First-principles data

With DFT-r2SCAN, we obtain for TaNbNi8Al2 (P-4m2) a density of 9.086 g/cm³, a mean nearest-neighbour distance of 2.471 angstrom, a mean bond length at the Nb site for 16-fold coordination of 2.784 angstrom and a mean bond length at the Ta site for 16-fold coordination of 2.775 angstrom.

With DFT-HSE06, we obtain for Cu4AlGa2BS8 (C2) a density of 4.051 g/cm³, a mean nearest-neighbour distance of 2.170 angstrom, a unit-cell parameter a of 7.451 angstrom, a b-axis lattice constant of 10.14 angstrom, a c of 7.466 angstrom and a conventional unit cell angle β of 90.14 degrees.

Calculations on CuAuAg3 (C2/c) with DFT-r2SCAN yield a density of 11.92 g/cm³, a mean nearest-neighbour distance of 2.787 angstrom, a unit-cell parameter a of 4.960 angstrom, a b-axis lattice constant of 14.12 angstrom, a c of 4.966 angstrom and a conventional unit cell angle β of 110.7 degrees.

With DFT-PBEsol, we obtain for Cu4CdSn3Bi4 (P-43m) a density of 9.249 g/cm³, a mean nearest-neighbour distance of 2.822 angstrom, a unit-cell parameter a of 6.541 angstrom, a mean bond length at the Sn site for 4-fold coordination of 2.822 angstrom and a mean bond length at the Cd site for 4-fold coordination of 2.863 angstrom.

With DFT-PBEsol, we obtain for Ce4Pd8CuPtGa6 (I-42m) a density of 9.582 g/cm³, a mean nearest-neighbour distance of 2.604 angstrom, a unit-cell parameter a of 5.636 angstrom, a c of 22.79 angstrom, a mean bond length at the Cu site for 8-fold coordination of 2.682 angstrom and a mean bond length at the Pt site for 8-fold coordination of 2.776 angstrom.

With DFT-r2SCAN, we obtain for La8Au6LiCu (Fmm2) a density of 8.919 g/cm³, a mean nearest-neighbour distance of 3.080 angstrom, a unit-cell parameter a of 7.953 angstrom, a b-axis lattice constant of 9.626 angstrom, a c of 22.99 angstrom and a mean bond length at the Cu site for 9-fold coordination of 3.147 angstrom.

Calculations on Sr4Ni8GaSiGe2 (Pm) with DFT-r2SCAN yield a density of 5.825 g/cm³, a mean nearest-neighbour distance of 2.507 angstrom, a unit-cell parameter a of 5.680 angstrom, a b-axis lattice constant of 6.571 angstrom, a c of 8.120 angstrom and a conventional unit cell angle β of 90.02 degrees.

Calculations on YRhCd4 (F-43m) with DFT-PBEsol yield a density of 8.981 g/cm³, a mean nearest-neighbour distance of 2.905 angstrom, a unit-cell parameter a of 7.799 angstrom and a mean bond length at the Cd site for 6-fold coordination of 2.757 angstrom.

Calculations on CuAlSeS (Cc) with DFT-r2SCAN yield a density of 4.208 g/cm³, a mean nearest-neighbour distance of 2.304 angstrom, a unit-cell parameter a of 7.695 angstrom, a b-axis lattice constant of 7.697 angstrom, a c of 6.580 angstrom and a conventional unit cell angle β of 125.3 degrees.

Calculations on PbBiSbO6 (P312) with DFT-r2SCAN yield a density of 7.593 g/cm³, a mean nearest-neighbour distance of 2.080 angstrom, a unit-cell parameter a of 5.473 angstrom, a c of 5.344 angstrom, a mean bond length at the Sb site for 6-fold coordination of 2.005 angstrom and a mean bond length at the Bi site for 6-fold coordination of 2.117 angstrom.

Calculations on MgMnTeSe (Pmm2) with DFT-PBEsol yield a density of 4.184 g/cm³, a mean nearest-neighbour distance of 2.585 angstrom, a mean bond length at the Te site for 4-fold coordination of 2.728 angstrom and a mean bond length at the Se site for 4-fold coordination of 2.561 angstrom.

With DFT-r2SCAN, we obtain for Zr8CuNiGa2 (P422) a density of 7.008 g/cm³, a mean nearest-neighbour distance of 2.745 angstrom, a unit-cell parameter a of 6.665 angstrom, a c of 5.289 angstrom, a mean bond length at the Ni site for 10-fold coordination of 2.765 angstrom and a mean bond length at the Cu site for 10-fold coordination of 2.770 angstrom.